Q: What does DFT-r2SCAN give for MnPd6Pt2 [C2/m, No. 12]?
A: The Mn 3d PDOS at EF (states/eV/Mn atom) is 0.27, the Pd 4d PDOS at EF (states/eV/Pd atom) is 1.38 and the Pt 5d PDOS at EF (states/eV/Pt atom) is 1.62.

Q: What does r²SCAN+rVV10 give for TlRuO4Cl [C2/m]?
A: The main component Vzz of the EFG tensor at Tl is -26.7 ×10²¹ V/m², the asymmetry parameter of the electric field gradient at Tl is 0.55, the main component Vzz of the EFG tensor at Ru is -14.7 ×10²¹ V/m², the asymmetry parameter of the electric field gradient at Ru is 0.61, the absolute value of the nuclear quadrupole coupling constant of ruthenium is 163 MHz and the highest ν_NQR(Ru) is 46.1 MHz.

Task: estimate the DFT-r2SCAN result for TbMoO4Cl [C2/m, No. 12].
Answer: rigidity modulus 23.0 GPa, Young's modulus 63.0 GPa, Poisson ratio (ν) 0.37, mass density 4.83 g/cm³, K 79.3 GPa and A^U 5.9

Task: estimate the DFT-r2SCAN result for Ca2AcCuS4 [Cmcm].
Answer: enthalpy of formation -2.07 eV per atom

Q: What does DFT-r2SCAN give for Zr4Co3Si [Pm]?
A: The Zr 4d PDOS at EF (states/eV/Zr atom) is 0.56, the Co 3d PDOS at EF (states/eV/Co atom) is 0.47 and the Si 3p PDOS at EF (states/eV/Si atom) is 0.27.

Task: estimate the DFT-r2SCAN result for AuGaGe [F-43m, No. 216].
Answer: N(EF) with SOC 0.29 per eV per atom

Q: What does DFT-r2SCAN give for Pt2TiAl [I4/mmm, No. 139]?
A: The absorptive part of the interband relative permittivity at 0.5 eV is 14, the absorptive part of the interband relative permittivity at 0.75 eV is 23, the absorptive part of the interband relative permittivity at 1 eV is 22, the absorptive part of the interband relative permittivity at 1.25 eV is 20, the absorptive part of the interband relative permittivity at 1.5 eV is 20 and the absorptive part of the interband relative permittivity at 2 eV is 18.

Task: estimate the DFT-r2SCAN result for SrCu2Au3 [P6/mmm, No. 191].
Answer: 3d-projected electron count per Cu site in the occupied bands 9.8, band center ε_3d − EF of occupied Cu states -2.73 eV, 5d-projected electron count per Au site in the occupied bands 9.8 and band center ε_5d − EF of occupied Au states -4.94 eV